Simulation summary

Formula & Space group & Case & Method & Energy relative to the unstrained cell [meV/atom] & Mean in-plane stress, positive in tension [GPa] \\
\hline
Li2GeSe3 & Imm2 & +1% biaxial strain in the (001) plane & rSCAN & 0.649 & 0.471 \\